DFT results

crystal; space group; theory; result
rhombohedral CdMnSe2; R3m; PW91; volume 27.7 Å³/atom
rhombohedral AuBiAsCl; R3m; PBE+D3(BJ); hole mass (harmonic mean over directions) 0.626 m_e
BaSrSn2Se6; Imm2; DFT (r2SCAN); "lattice constant a 7.356 Å; lattice constant b 10.49 Å; lattice constant c 7.533 Å; density 5.348 g/cm³; mean distance to the nearest neighbour 2.799 Å"
CsKCo2F8; P4/nmm; PBE+U; volume 16.2 Å³/atom